DFT results

SCAN run on (100) ordered Si0.5Ge0.5C surface (P-4m2), 4.7-Å-thick slab passivated with hydrogen finished: ionisation energy = 5.06 eV
PBE run on BiSi2NbO8 (I-4m2), (100) surface, 10.2 Å film finished: ionisation energy = 6.62 eV
PBE run on Li2NbSbO6 (R3), Li_Nb (q = 0) center, 40-atom supercell finished: avg. 1NN radial relaxation around the defect (+ outward, − inward) = 0.110 Å, maximum displacement of a host atom from its unrelaxed position = 0.360 Å
PBEsol run on PdTe, (11-20) film, about 10 Å thick, with Ni for the outermost Pd finished: WF = 4.70 eV
PBE run on Na2BaSi4 (Ima2) finished: enthalpy of formation = -0.17 eV/atom
PET-OMat-S (machine-learned potential) run on (0001) rhombohedral elemental antimony surface (R-3m), 11.1 Å slab finished: surface energy σ = 0.19 J m-2
r²SCAN run on ordered Ge0.375Si0.625 (Amm2), V_Ge (q = 0) center (site 2 of 2), 32-atom supercell finished: avg. 1NN radial relaxation around the defect (+ outward, − inward) = -0.622 Å, maximum displacement of a host atom from its unrelaxed position = 2.206 Å
PBEsol run on ordered GaP0.2As0.8 (Cm), Sb_As center (site 3 of 4), 1/12 substitution finished: unit cell dimension a = 6.917 Å, b-axis lattice constant = 3.995 Å, c-axis length = 16.45 Å, average bond length at the dopant site (4 nearest neighbors) = 2.583 Å, change in cell volume per atom = 1.694 %
PET-OMat-S (machine-learned potential) run on (001) rock-salt lithium chloride surface, 10.3 Å slab finished: surface energy σ = 0.12 J m-2
HSE06@PBE run on rock-salt PbS (Fm-3m), (001) surface, 17.5 Å film finished: ionisation energy = 4.49 eV; vs experiment: PbS (Fm-3m): ionisation energy = 5 eV (photoemission threshold)
r²SCAN run on (11-20) YScInN3 surface (P3m1), 6.6 Å slab finished: calculated smallest valence-to-conduction band gap at the same k-point = 1.192 eV
WC run on TiSiO4 (Cmmm), (100) surface, 9.4 Å film finished: EA = 6.82 eV
AM05 run on caesium superoxide (CsO2) (I4/mmm), ε_biaxial = -2%, strain plane (001) finished: average DOS within approximately ±0.4 eV of the Fermi level = 1.431 states/eV per atom
rev-vdW-DF2 run on chromium(III) oxide chloride (CrOCl) (Pmmn), freestanding sheet, layer count 2 finished: cleavage energy Ecl = 0.23 J m-2
PBE run on ZnHfSb2 (R3m), (11-20) surface, 6.8 Å film finished: WF = 4.65 eV
PBE run on (010) ordered Zr1.5Ti0.5N surface (Amm2), 7.7 Å slab finished: surface energy σ = 2.14 J m-2
r²SCAN run on ordered In0.75Ga0.25Sb (R3m), V_In (q = 0) center (site 1 of 3), 32-atom supercell finished: average DOS within approximately ±0.4 eV of the Fermi level = 0.305 states/eV per atom
PBE run on ZrTaSnS6, freestanding sheet finished: calculated energy gap = 0.00 eV
PBEsol run on rock-salt PbTe (Fm-3m), (001) surface, 16.1 Å film finished: EA = 3.83 eV; vs experiment: PbTe (Fm-3m): electron affinity = 4.6 eV
MACE-MPA-0 (machine-learned potential) run on CsRbTl2BrCl5 (Imm2) finished: mean atomic volume = 37.7 Å3/atom
PBEsol run on (010) Sr2CN2Cl2 surface (C2/m), 4.2 Å slab finished: ionisation energy = 5.26 eV
HSEsol run on ordered In0.25Al0.75N (P3m1) finished: calculated energy gap = 2.56 eV
PBEsol run on In2SbP (P-4m2) finished: maximum zone-centre phonon frequency ω_max of the modelled cell = 283.7 cm-1, ΔE_mix vs. F-43m InP and F-43m InSb = 49.19 meV/atom
PET-OMAD-S (machine-learned potential) run on PtPdSi (I-4m2) (remark: doubtful) finished: enthalpy of formation = -0.75 eV/atom